Calculated properties

Mg(IO<sub>3</sub>)<sub>2</sub> (P2<sub>1</sub>, no. 4) / r²SCAN / theoretical density 4.62 g cm⁻³ / cohesive energy 3.34 eV/atom